Formula & Space group & Case & Theory & Remark & Result \\
\hline
bcc Mo(110) / C2/m Al8Mo3(010) junction & - & listed from the bottom up, matched at 26:2 surface cells, strained by up to 1.5%, each crystal's close-packed rows turned from the last one's by 16° & RPBE & the same calculation in r2SCAN missed its lab check; an idealized interface & work of adhesion (between the lower Mo and the upper Al8Mo3) 3.31 J/m² \\
the gas-phase dissociative ionization e⁻ + CH2FCH2 → CH2F⁺ + CH2 + 2 e⁻ & - & parent molecule: 2-fluoroethyl radical & CCSD(T)//ωB97X-D3(BJ) & not checked against measurements & thermochemical threshold energy at 0 K 13.24 eV \\
amorphous 1:2:1 indium-gallium-zinc oxide & - & Ga atom (bonded to 5 O and 1 H; to 5 O without the defect; 1.96 Å from the defect) at an O vacancy holding two H (charge 0; as two H on metals; the missing O was bonded to 1 Ga and 3 Zn; nearest metals Zn at 1.7 Å, Zn at 1.9 Å, Zn at 1.9 Å, Ga at 2.4 Å and In at 3.5 Å) & HSE06 on r²SCAN geometries & such values missed their lab check; a learned potential made the glass; includes a lasting rearrangement of the glass & quadrupole coupling C_Q of ⁷¹Ga 23.8 MHz \\
the aqueous equilibrium [VO(OH)(H2O)4]²⁺ ⇌ [VO2(H2O)4]⁺ + H⁺ & - & - & PBE0-D3(BJ)/SMD//B3LYP-D4 with no outer waters and a literature proton hydration energy & the same calculation in ωB97M-V/SMD missed its lab check; the method's mean absolute error on like measurements is 4.1 log units & pKa at 25 °C -9.6 \\
aqueous reaction Si(OH)2(OSiH3)(C(CH3)3) + H2O → Si(OH)3(C(CH3)3) + SiH3(OH) & - & undissociated molecules at 1 mol/L in pure water, no explicit solvent & ωB97M-V/SMD//B3LYP-D4 & checked against only a few measurements & Gibbs energy of reaction at 25 °C 6.2 kJ/mol; electronic energy of reaction 21.6 kJ/mol \\
alpha-SnO & P4/nmm & Si on O's site & r²SCAN+rVV10 & - & Bader charge of the Si atom (defect charge 0) 0.28 e \\
bare Ru(0001) & - & intact adsorbed SiCl2, coverage 0.99 per nm² & r²SCAN on r²SCAN+rVV10 geometries & at best metastable, as a reacted form is lower & work function with the adsorbate 5.23 eV \\
otherwise H-covered Si(001)-(2×1) with SB steps (rebonded) & - & reaction GeH4(g) → GeH3* + H* (dissociative adsorption; GeH3 goes to the Ge atom and H to the Si atom) at two neighbouring rebonded atoms at a step's foot (bare Si and bare Ge), 4.73 nm² cell & rev-vdW-DF2//r²SCAN+rVV10 & r2SCAN+rVV10 missed its lab check on barriers & activation barrier (from the adsorbed state) 0.12 eV; transition-state energy (relative to the separated reactants) -0.44 eV; reverse barrier 1.89 eV \\
amorphous InGaZnO$_4$ surface with OH at an areal density of 6.9 nm⁻² & - & surface In atom (bonded to 4 O, and to Cl of the adsorbate; 1.4 Å below the adsorbate-free surface's top heavy atom) beside intact adsorbed InCl3, coverage 0.86 per nm² & r²SCAN+rVV10 & one small patch, and a learned potential made the glass; the surface is metastable, as it has a lower form; partly dissociated, with a bond stretched by over 18%; a bond of the surface opens & shortest bond length In-O 2.03 Å; longest bond length In-O 2.18 Å; bond length In-Cl (to the adsorbate) 2.50 Å \\
loss of one H atom from adsorbed CH$_3$CH$_2$CHC to the W(110) surface, leaving CH$_3$CHCHC* and H* & - & - & RPBE//rev-vdW-DF2 & not checked against measurements & reaction energy (each species adsorbed separately) -0.33 eV \\
the reaction CH3NHCH2* → CH3NHCH* + H* on Ir(111) & - & - & optB88-vdW//rev-vdW-DF2 & not checked against measurements & reaction energy (each species adsorbed separately) -0.09 eV \\
gaseous SnMe3(SiCl3)⁺ & - & doublet, cation of: trimethyl(trichlorosilyl)tin & ωB97X-D3(BJ) & - & zero-point energy 3.130 eV \\
cubic Rh & Fm$\bar{3}$m & point defect F$_{i}$, under 1 bar each of HF and H2, if no compound forms & r²SCAN+rVV10 on rescaled r²SCAN geometries & not checked against measurements & log10 of the solubility in F atoms per host atom (100 °C) -74.9; log10 of the solubility in F atoms per host atom (400 °C) -43.6; log10 of the solubility in F atoms per host atom (800 °C) -29.0 \\
Σ19 (532)[-111] symmetric tilt grain boundary in rock-salt MgO & - & - & DFT-r2SCAN & not checked against measurements & work of separation 1.98 J/m² \\
porous methylated silica glass (SiCOH) containing two CH3 groups per three Si (modeled by Si$_{27}$C$_{18}$O$_{45}$H$_{54}$) & - & reaction Si-O + NH3 → Si-NH2 + H-O of one molecule with one Si-O bond, at one 1.63 Å bond picked for a low product, with the attacked Si bonded to 3 O and 1 C, and the leaving O to 2 Si at an angle of 138° to the bond, in the product & r²SCAN+rVV10 & the glass is a bond-switching model & distance from the attacked Si to the leaving O 3.66 Å; distance from the attacked Si to the molecule's N 1.74 Å; distance from the molecule's N to the transferred H 1.80 Å; distance from the leaving O to the transferred H 0.99 Å \\
the reaction CH2CH* → C2H2* + H* on N-terminated ε-TaN(10-11) & - & - & optB88-vdW//rev-vdW-DF2 & not checked against measurements & reaction energy (each species adsorbed separately) -0.94 eV \\
gas-phase reaction HfCl3(NEtMe) → HfCl3 + NEtMe & - & - & r²SCAN-D4//PBE0-D3(BJ) & not checked against measurements & bond dissociation enthalpy at 298 K 381.6 kJ/mol \\
cleavage of the Si-N bond in Si(NHSiH$_3$)$_2$F-NHSiH$_3$ (a Si3N4 model cluster) by aqueous F⁻ & - & 3 further explicit waters, etchant at 1 mol/L, associative path & r²SCAN-D4/SMD//B3LYP-D4 & this method missed its lab check; ωB97M-V's Si-N barriers are far below those from measured etch rates & Gibbs energy barrier at 25 °C (largest rise from the reactants or any minimum reached first) 72.7 kJ/mol; log10 of the Eyring rate per bond in s⁻¹ (25 °C, 1 mol/L of etchant) 0.1 \\
the gas-phase dissociation SnF2Cl2 → SnFCl2 + F & - & - & PBE0-D3(BJ)//ωB97X-D3(BJ) & not checked against measurements & bond dissociation energy at 0 K 4.42 eV \\
CsCl-type NiAl(110) / 4 atomic planes of Mo2N (fcc metal with ordered N in half of its octahedral holes)(001) / CsCl-type NiAl(110) junction & - & listed from the bottom up, matched at 3:2:3 surface cells, strained by up to 3.2%, each crystal's close-packed rows turned from the last one's by 11° then 11° & DFT-r2SCAN & an idealized interface & interlayer spacing (between the Mo2N and the upper NiAl) 2.32 Å; shortest N-Al distance (between the Mo2N and the upper NiAl) 2.07 Å; shortest N-Ni distance (between the Mo2N and the upper NiAl) 3.26 Å; shortest Mo-Al distance (between the Mo2N and the upper NiAl) 2.66 Å; shortest Mo-Ni distance (between the Mo2N and the upper NiAl) 2.58 Å \\
splitting of surface-bound Mo(NH$_3$)Br$_3$ into surface-bound Mo(NH$_2$)Br$_3$ and one hydrogen adatom on the (001) face of beta-Mo$_2$N terminated by molybdenum and nitrogen & - & - & optB88-vdW//rev-vdW-DF2 & the same calculation in rev-vdW-DF2 missed its lab check; the barrier may be far too high, as the path may not begin at the reactant's lowest pose & activation barrier from the adsorbed reactant 0.78 eV \\
bare NiAl(110) & - & surface Al atom (bonded to 6 Ni and 4 Al, and to Co of the adsorbate; level with the adsorbate-free surface's top heavy atom) beside intact adsorbed CoCp(CO)2, coverage 1.08 per nm² & r²SCAN on r²SCAN+rVV10 geometries & - & Bader charge of Al (ground state) 1.66 e; Bader charge of Al (with the core hole, counting its charge) -0.01 e \\
Si(100)-(2×1) with the dangling bond of each dimer atom saturated by H & - & band of the Si-H stretch of SiH bonded to three Si (one mode per cell) at the reacting site after the step Si-H* + HfBr4 → Si-HfBr3* + HBr, 1.2 nm² cell & DFT-PBEsol & not checked against measurements; the product may have lower forms & infrared intensity (per cell, field normal to the surface) 5.6 km/mol \\
Ruddlesden-Popper Sr4Ti3O10 & - & (001) film at 0% biaxial strain, space group Cmce, the ideal Ruddlesden-Popper cell's axes a ≤ b & DFT (LDA) & the same calculation in r2SCAN+rVV10 missed its lab check; r2SCAN+rVV10 missed a lab check of how strain shifts anatase's soft mode & soft-mode frequency along a 73 cm-1; soft-mode frequency along b 73 cm-1; soft-mode frequency along c 187 cm-1; soft-mode share of the ionic permittivity along a 0.21; soft-mode share of the ionic permittivity along b 0.21; soft-mode share of the ionic permittivity along c 0.30 \\